DFT results

OH-terminated amorphous HfO₂ (6.7 OH nm⁻²), Hf atom (in C7H12HfNO; bonded to N, O and 5 C, and to 2 O of the surface) of the adsorbed product of the step O-Hf(C5H5)(NMe2)2* + H2O → O-Hf(C5H5)(NMe2)(OH)* + HNMe2 (earlier: HfCp(NMe2)3 binds at O-H and loses NMe2 as HNMe2), coverage 0.84 × 10¹⁴ cm⁻² by PBEsol ΔSCF on r2SCAN+rVV10 geometries (remark: not checked against measurements; one small patch, and a learned potential made the glass; the product may have lower forms; less sure for a transition metal in a compound) => Hf 4f7/2 core-level shift relative to Hf bonded to 3 N and 5 C in gas-phase HfCp(NMe2)3 -0.09 eV